Computed values

zinc-blende SiC (3C, F-43m) containing 7.6×10²⁰ In atoms/cm³ in place of 1.56% of the C atoms, non-SOC calculation, ordered array of neutral impurities, host at its undoped r2SCAN lattice constants by TASK on r2SCAN geometries (remark: not checked against measurements) => computed mean energy of the lowest minority-spin impurity band in the gap (above the valence band edge) 1.55 eV, computed bottom of the lowest minority-spin impurity band in the gap (above the valence band edge) 1.40 eV, computed top of the lowest minority-spin impurity band in the gap (above the valence band edge) 1.93 eV, filling of the lowest minority-spin impurity band in the gap 98 %, share on In of the lowest minority-spin impurity band in the gap 31 %, share on In's neighbors of the lowest minority-spin impurity band in the gap 26 %